{"compound": "gaseous diethyltellurium (TeEt2)", "system": "Te atom (bonded to 2 C), in the isolated-molecule limit", "method": "r2SCAN+rVV10", "Te–C bond length [Å]": 2.16}